DFT results

When a zero-bias MIM junction of FE Hf0.5Zr0.5O2(111) (Pca2_1) with Ru(0001) on both sides (6 cation planes thick, ordered alloy, hcp Ru strained to fit the film, abrupt single-domain model, polarization counted from cubic fluorite, with Ta in place of all the outermost cations and 1/2 O added for each outermost cation at its top interface, polarized toward the top interface, planes counted from the interface that the polarization points away from) is calculated with r2SCAN+rVV10 (remark: not checked against measurements; the film became distorted at an interface), the cation ⟨q_Bader⟩ in cation layer 1 is 2.56 e, the cation ⟨q_Bader⟩ in cation layer 2 is 2.67 e, the cation ⟨q_Bader⟩ in cation layer 3 is 2.67 e, the cation ⟨q_Bader⟩ in cation layer 4 is 2.67 e, the cation ⟨q_Bader⟩ in cation layer 5 is 2.67 e and the cation ⟨q_Bader⟩ in cation layer 6 is 2.72 e.